Calculations on Ta_i diffusion in ordered Si0.5Ge0.5 in F-43m (ordered zinc-blende, net charge 0, unpaired electrons: 1) with HSE06 hybrid DFT (remark: If the spin changes on the way, to 3 unpaired electrons, the barrier in r2SCAN could be as low as 2.05 eV; If the spin changes on the way, to 3 unpaired electrons, the barrier in HSE06 could be as low as 2.01 eV) yield an E_m (3D) of 2.26 eV.
With r2SCAN+rVV10, we obtain for a neutral In vacancy in CuPt-ordered In2AsP in R3m (site 3a at 0 0 0, In-rich) an unrelaxed E_form of 4.49 eV.
With r2SCAN+U, we obtain for the (010) surface of Cs2CoO3 in Cmce (ending in Cs over O) a surface energy per unit area of 0.14 J/m^2.
With r2SCAN meta-GGA, we obtain for a titanium–fluorine defect pair (Ti_Hf–F_i) in m-HfO2 (remark: Ti_Hf–F_i can rearrange into a lower defect) a (-2/-1) charge transition level above the VBM of 3.50 eV and a (-3/-2) charge transition level above the VBM of 4.57 eV.
Calculations on mackinawite (FeS) with r2SCAN+rVV10 yield a shortest Fe–S bond length of 2.29 Å.
With r2SCAN meta-GGA, we obtain for a neutral missing lanthanum atom (v_La) in LaZnSn in P63/mmc (2b position, fractional coordinates (0, 0, 0.25), lanthanum-rich conditions) an energy of formation of 3.68 eV.
Calculations on Ba2TiIrO6 (100) in Fm-3m (Ba2O2 termination above TiIrO4) with r2SCAN meta-GGA yield a work function of 1.90 eV.
Calculations on the (110) surface of K2MnF6 in Fm-3m (ending in 2 F over K2MnF2) with r2SCAN+U yield an outward relaxation of surface F atoms relative to the slab center of -0.12 Å.